First-principles data

## gaseous BaMe2, name: dimethylbarium
binary-encounter-Bethe (BEB) theory on G0W0 levels//ωB97X-D3(BJ) results
remark: this method missed its lab check; too low, as an outer core shell is left out
maximum total electron-impact ionization cross section: 14.6 Å²

## Al(CH3)2 adsorbed on Al/Ni-terminated NiAl(110) precovered with 3.0 (EtCp) per nm², 1.64 nm² cell
r²SCAN+rVV10//rev-vdW-DF2 results
remark: the same calculation in rev-vdW-DF2 missed its lab check on clean surfaces; the clean surface's cell may differ in width
coverage-induced change in adsorption energy from the clean surface (positive if weaker): 0.73 eV

## TiCp adsorbed on Si/Ti-terminated Ti5Si3(0001)
rev-vdW-DF2 results
d(Ti_ads–Si_surf), shortest: 2.63 angstrom
shortest Ti_ads–Ti_surf distance: 2.65 angstrom
longest Ti-C bond length in the adsorbate: 2.37 angstrom
longest carbon-carbon bond length in the adsorbate: 1.43 angstrom

## the reaction Mo(C6H6)2* → Mo(C6H6)* + C6H6* on Mo(110) precovered with 4.6 O per nm², 1.75 nm² cell
r²SCAN+rVV10//rev-vdW-DF2 results
remark: the same calculation in rev-vdW-DF2 missed its lab check on clean surfaces' barriers; the path may rise further; any barrier to entering the layer is left out; only an estimate, as no saddle converged
E_TS relative to the gas-phase reactant: -1.48 eV

## protonolysis reaction Co(CH₂CHCH₂)(CO)₃ + (CH₃)₂NNH₂ → Co(CH₃N(CH₃)NH)(CO)₃ + CH₃CHCH₂ in the gas phase
ωB97X-D3(BJ) results
Δ‡S at 298 K and 1 bar (singlet PES, referenced to separated reactants): -189.2 J/(mol K)
change in zero-point energy on going from the free reactants to the singlet transition state: -10.0 kJ mol⁻¹

## gas-phase dissociative electron attachment e⁻ + TePh2 → TePh⁻ + Ph
ωB97M-V//ωB97X-D3(BJ) results
remark: not checked against measurements
0 K thermochemical threshold energy: 0.62 eV

## w-aluminum nitride, Be-Be pair (BeAl–BeAl), ground-state structure at each charge state q
HSE06 results
remark: the pair may not be bound; its two charges lie on unlike sites or axes; not checked against measurements
ε(-2/-1) − E_v: 1.86 eV
pressure coefficient of ε(-1/-2) − E_V: -8 meV/GPa
rate of change with pressure of E_C − E_T for the (-1/-2) level: 52 meV/GPa

## Al₃Ir [P6₃/mmc], free-standing 1.94 nm thick (10-10) film, 16 atomic planes thick, aluminum outermost on each side
PBEsol on rescaled r²SCAN geometries results
remark: not checked against measurements; partly reconstructed from the ideal cut
energy ΔE above the bulk crystal at T = 0 K with Al metal as the reservoir for atoms in excess of stoichiometry: 0.145 eV per atom
surface energy per nominal area at 0 K (excess atoms referenced to Al metal): 1.48 J/m^2

## extra F atom at an interstitial site near the amorphous HfO₂/amorphous InGaZn₄O₇ interface, 6.1 Å into the amorphous InGaZn4O7 from interface 1, bonded to 1 In + 1 Zn at charge -1, Fermi level at the VBM of amorphous InGaZn4O7, against F2 molecules
HISS results
remark: one site in one model; not checked against measurements
E_form(q = -1): 0.19 eV

## periclase (magnesium oxide), Co dopant on a Mg site (CoMg), spin state with total moment 3 μB for defect charge 0 and 2 μB for defect charge -1
HISS results
remark: such values missed their lab check
reorganisation energy λ for q = 0, starting at the q = -1 equilibrium geometry: 1.29 eV
mean number of phonons emitted (Huang–Rhys factor) on relaxing in charge state 0 from the charge -1 geometry: 16
accepting-mode phonon energy ħΩ for charge state 0, along the 0/-1 configuration coordinate: 74 meV
reorganisation energy λ for q = -1, starting at the q = 0 equilibrium geometry: 1.28 eV
mean number of phonons emitted (Huang–Rhys factor) on relaxing in charge state -1 from the charge 0 geometry: 16
accepting-mode phonon energy ħΩ for charge state -1, along the 0/-1 configuration coordinate: 74 meV

## gaseous MgCpPh, name: (cyclopentadienyl)(phenyl)magnesium
binary-encounter-Bethe (BEB) theory on Hartree-Fock orbitals with an ωB97M-V threshold results
remark: this method missed its lab check
maximum total electron-impact ionization cross section: 26.2 Å²

## boron phosphide (BP) [F-43m], P vacancy at the coherent twin boundary on (111), rotation-type twin, total supercell charge +1
HSE06 on r²SCAN geometries (VASP) results
remark: not checked against measurements; uncertain by about 0.005 eV from the potential step across the fault
dopant segregation energy at the site closest to the fault plane, taken from the side of the polar fault with the lower dopant energy, negative values meaning segregation is favored: 0.144 eV
minimum segregation energy over sites near the planar fault, for the side of the polar fault on which the defect has the lower energy, negative if bound to the fault: 0.012 eV

## O dangling bond (backed by two Hf) with F in place of the O near the interface of amorphous HfO2 on monolayer MoS2, depth in a-HfO₂ = 1.2 Å, relative to interface 1
HSE06+D3(BJ) results
remark: one site in one model; not checked against measurements
passivation reaction energy (negative if exothermic) exchanging atoms with F2 molecules and O2 molecules (Fermi level at mid-gap of monolayer MoS2): -2.94 eV

## surface reaction HCOOH* + F* ⟶ HCOO* + HF* on the Ir(100) slab
RPBE//rev-vdW-DF2 results
remark: a lower minimum lies just before the saddle
activation barrier from reactants adsorbed at infinite separation: 0.30 eV

## S diffusion along the coincidence interface of Ir(111) with bcc Ta(110), 6:5 lattice match, 19.5° rotation, strains of 0.8% and -1.3% in Ta
r2SCAN results
remark: this method missed its lab check; an idealized interface; metastable, as the host can rebuild around the defect; may depend on the cell's width
E_m(S_Ir–V_Ir) along [-101]: 2.13 eV
E_m(S_Ir–V_Ir) along [1-21]: 2.13 eV

## rhodium (Rh) [Fm-3m], substitutional Be dopant (BeRh)
r2SCAN results
remark: not checked against measurements
dissolution energy of Be, referenced to bulk Be: -0.40 eV

## cubic SrTiO3 [Pm-3m], interstitial K
DD-RSH-CAM results
remark: a lower state may be missing; this method missed its lab check
ε(0/+1) − E_v: 3.78 eV
E_c − ε(0/+1): 0.49 eV

## chlorine-terminated m-HfO₂(-111) with a Cl surface density of 9.2 nm⁻², reaction Hf(NH2)3* + Cl* → Hf vacancy + HfCl(NH2)3(g) at a top Hf atom (originally bonded to 4 O and 3 Cl), simulation cell with a 1.31 nm² cross-section parallel to the surface
ωB97M-V//r²SCAN+rVV10 results
remark: not checked against measurements; includes the strain of a crowded layer; may include a rearrangement of the surface
E_des(etch product): 4.03 eV

## cobalt cluster (n = 5) on a bare monoclinic-phase ZrO₂(-111) substrate, most stable cluster geometry obtained, surface reaction not included
rev-vdW-DF2 results
remark: the same calculation in r2SCAN+rVV10 missed its lab check
ΔE per atom relative to bulk metal: 1.77 eV
average binding energy per atom of the supported cluster, free-atom reference (positive = bound): 3.41 eV
E_frag (3 + 2 atoms, fragments adsorbed): 2.33 eV

## amorphous In-Zn oxide (In:Zn = 1:2), O atom (bonded to 2 In and 2 Zn; 2.85 Å from the defect) at interstitial H (charge +1; as a hydroxyl; nearest metals Zn at 2.4 Å, Zn at 2.5 Å, In at 2.7 Å, In at 2.7 Å and Zn at 3.0 Å)
HSE06 on r²SCAN geometries results
remark: such values missed their lab check; a learned potential made the glass
¹⁷O quadrupole coupling C_Q (eQV_zz/h): 2.72 MHz

## CH₂CC* → CHCC* + H* on D0₂₃-ZrAl₃(110), Al-terminated
RPBE//rev-vdW-DF2 results
remark: not checked against measurements
reaction energy for separately adsorbed reactants and products: 0.11 eV

## wurtzite GaN [P63mc], O on N's site next to a vacancy of N, net spin 0 μB at charge +2 and 1 μB at charge +1, in a metastable form at charge +2
r2SCAN results
remark: the pair isn't bound at some charges; such barriers missed their lab check, and real ones can be far lower
electron capture barrier E_b (classical, CCD, initial charge state q = +2): 0.00 eV
E_b (Marcus), electron capture, q = +2: 0.01 eV
classical barrier to hole trapping by the defect in charge state +1, from configuration-coordinate curves: 0.44 eV
Marcus hole-capture barrier, q = +1: 0.45 eV

## perovskite BaZrO3 with 1 Sc for Zr and 1 Ta for Zr in 8 formula units, lowest arrangement found, stress-free, space group P2/m, pseudocubic axes a ≤ b ≤ c, single domain at 0 K and fixed strain
PBEsol results
remark: the same calculation in r2SCAN+rVV10 missed its lab check; its symmetry isn't settled
orientationally averaged static dielectric constant: 61.2
static ε_r (E ∥ a): 65.1
static dielectric tensor component ε_bb: 55.7
c-axis static dielectric constant: 62.8

## alpha-alumina, C-C pair (CO–CO), charge 0, spin 1, about C1 symmetry, nucleus: C with 1 C at 1.43 Å and 3 Al at 1.94 to 2.06 Å, part of the defect and with the most spin
HSE06 results
A_iso(¹³C): 15.8 MHz
dipolar part of the ¹³C hyperfine interaction, (A∥ − A_iso)/2: -17.5 MHz
net spin within the atom's Voronoi cell: 0.700 electrons
integrated s spin density inside the atomic PAW sphere: 0.017 electrons
spin-up minus spin-down p occupation in the atom's PAW sphere: 0.366 electrons

## the reaction Si3H8* → SiH3SiHSiH3* + H* on Co/Si-terminated CoSi(100) precovered with 8.5 Cl per nm², 1.17 nm² cell
optB88-vdW//rev-vdW-DF2 results
remark: not checked against measurements; the surface itself rearranges; it may split as it lands; the layer rearranges into a higher form than its reference, and a lower one may exist
reaction energy for separately adsorbed reactants and products: 0.90 eV

## Br_S-doped wurtzite CdS (P63mc, 2.78% of S sites, 5.5×10²⁰ cm⁻³), without spin-orbit coupling, r2SCAN+rVV10 cell size and shape kept as before doping, periodically spaced neutral dopants
LAK on r²SCAN geometries results
remark: not checked against measurements
valence-band shift ΔE_v relative to the undoped crystal, aligned at the host cores: -0.027 eV
remaining spectral weight at the top of the valence band: 95 %
Br character at the top of the valence band: 0.3 %
energy shift of the bottom of the conduction band on doping, with the cores of the host atoms lined up: -0.041 eV
conduction-band-edge spectral weight after doping: 99 %
Br contribution to the conduction band minimum: 0.8 %

## gaseous CrO2(OH)(OiPr), name: hydroxo(isopropoxo)dioxochromium
B2GP-PLYP-D3(BJ)//ωB97X-D3(BJ) results
remark: not checked against measurements; the double hybrid and the other functionals disagree; spin-contaminated; the ion is at best metastable
adiabatic IE: 13.00 eV

## amorphous Ga-Zn oxide (Ga:Zn = 1:1), O atom (bonded to 3 Ga; 2.53 Å from the defect) at interstitial H (charge -1; as H on metal; nearest metals Zn at 1.7 Å, Ga at 1.8 Å, Zn at 3.1 Å, Zn at 3.2 Å and Ga at 3.2 Å)
HSE06 on r²SCAN geometries results
remark: such values missed their lab check; a learned potential made the glass; usually not the lowest form at this charge
¹⁷O quadrupole coupling C_Q (eQV_zz/h): 6.16 MHz

## nickel monosilicide (NiSi) [Pnma], K dopant on a Ni site (KNi)
RPBE on r²SCAN geometries results
remark: not checked against measurements
solution energy of K relative to bulk K and bulk Ni: 7.03 eV

## TiBr4 adsorbed on Al-terminated γ-TiAl(110) precovered with 6.6 C2H5 per nm², 1.37 nm² of surface per periodic cell
rev-vdW-DF2 results
remark: this method missed its lab check on clean surfaces; the surface itself rearranges; the program warned about an electronic state; may include a further rebuilding of the surface
E_ad (negative = bound): -0.59 eV

## neodymium-doped tetragonal HfO₂ (space group P42/nmc) with Nd on 6.25% of its cation sites and compensating vacancies on 1.56% of its O sites, epitaxially strained to the (001) plane of the polar phase at -2% biaxial strain, in its own lowest-energy orientation, single Hf₃₀Nd₂O₆₃ SQS
r²SCAN+rVV10 results
remark: the tetragonal cell is distorted, and is tetragonal only on average
average AIM (Bader) charge of Nd: 2.21 e

## LaF₃(0001) surface, ligand transfer F* + SnCl4 → Cl* + SnFCl3, which hands Cl to a top La atom (originally bonded to 9 F), simulation cell with a 1.33 nm² cross-section parallel to the surface
RPBE//r²SCAN+rVV10 results
remark: not checked against measurements
adsorption energy of the reactant in the initial state, negative when bound: 0.22 eV
reaction energy at infinite separation of both reactants and products: 0.36 eV
ΔE_rxn (separated reactants → adsorbed products, before desorption): 0.62 eV
desorption energy (E_des) of the gas-phase product: -0.26 eV